Computed values

r²SCAN shifted to the HSE06 gap run on orthorhombic Na2SbSO4F3 (Cmce, No. 64) finished: refractive index at 589 nm (along a) = 1.67, refractive index at 589 nm (along b) = 1.58, refractive index at 589 nm (along c) = 1.65
r²SCAN+rVV10 shifted to the HSE06 gap run on monoclinic C8H16MnN6O8 (P2_1/c, No. 14) finished: refractive index at 589 nm (at 6° from c) = 1.45, refractive index at 589 nm (along b) = 1.68, refractive index at 589 nm (nearly perpendicular to the bc plane) = 1.81
r²SCAN shifted to the HSE06 gap run on monoclinic CdNO4H (P2_1/c, No. 14) finished: refractive index at 589 nm (at 6° from c) = 1.66, refractive index at 589 nm (along b) = 1.74, refractive index at 589 nm (nearly perpendicular to the bc plane) = 1.83
r²SCAN shifted to the HSE06 gap run on triclinic Ag2PdS2O8 (P-1, No. 2) finished: refractive index at 589 nm (at 23° from c) = 1.74, refractive index at 589 nm (at 23° from b) = 1.93, refractive index at 589 nm (at 44° from a) = 2.06
r²SCAN+U+rVV10 shifted to the HSE06 gap run on Mo3SCl7 (Cm) finished: refractive index at 589 nm (perpendicular to the ab plane) = 2.19, refractive index at 589 nm (at 12° from a) = 2.33, refractive index at 589 nm (at 12° from b) = 2.34
r²SCAN+rVV10 shifted to the HSE06 gap run on monoclinic Ce3Ba2Se8 (C2/m, No. 12) finished: refractive index at 589 nm (at 37° from a) = 3.04, refractive index at 589 nm (at 17° from c) = 3.43, refractive index at 589 nm (along b) = 3.58
r²SCAN+rVV10 shifted to the HSE06 gap run on monoclinic SnCuYSe3 (P2_1/m, No. 11) finished: refractive index at 589 nm (nearly perpendicular to the bc plane) = 3.38, refractive index at 589 nm (along b) = 3.73, refractive index at 589 nm (at 4° from c) = 3.99
r²SCAN+U shifted to the HSE06 gap run on Na2VO(P2O7) (P21/c) finished: refractive index at 589 nm (at 27° from c) = 1.62, refractive index at 589 nm (at 36° from a) = 1.69, refractive index at 589 nm (along b) = 1.70